[rev-vdW-DF2//r2SCAN+rVV10] clean (110) facet of Mo, reaction Ta(NMe2)5 → TaC8H24N4* + C2H6N* (Ta(NMe2)5 = pentakis(dimethylamido)tantalum), 1.12 nm² cell (remark: not checked against measurements): reaction energy (from the separated reactants to the adsorbed products, with the surface annealed) = -3.12 eV
[RPBE//rev-vdW-DF2] splitting of adsorbed MoOI into adsorbed MoO and one iodine adatom on the silicon-terminated (101̄1) plane of hexagonal MoSi₂ (remark: this method puts whole depositions too far uphill; the surface itself rearranges): reaction energy (each species adsorbed separately) = 0.37 eV
[rev-vdW-DF2] CH₃C(C)CHC(CH₃)CH₂O* → CH₃C(C)CHC(CH₃)CHO* + H* on Ru(0001) (remark: not checked against measurements): reaction energy (each species adsorbed separately) = -0.35 eV
[r2SCAN+rVV10] a-HfO₂ with an OH site density of 6.7 sites/nm², reaction O-H* + AlMe2(OiPr) → O-AlMe(OiPr)* + CH4 (AlMe2(OiPr) = isopropoxodimethylaluminium), 1.19 nm² cell (remark: not checked against measurements; one patch of a glass that a learned potential made): reaction energy (from the separated reactants to the adsorbed products) = -3.54 eV, reaction energy (from the separated reactants to the separated products) = -3.24 eV, reaction energy (from the separated reactants to the separated products, with the surface annealed) = -3.51 eV, desorption energy of the gaseous product = 0.30 eV